Calculated properties

- α-In2Se3-type Al2Se2Te QL, atomic order Se-Al-Te-Al-Se (bottom first), lowest form kept from a search in a 1×2 cell, on the polar form's lattice, space group C2: r²SCAN+rVV10 (remark: not checked against measurements; only roughly relaxed, and may have returned to the polar or another known form) magnitude of the potential step across it 0.00 V, thickness between the outermost atomic planes 6.32 angstrom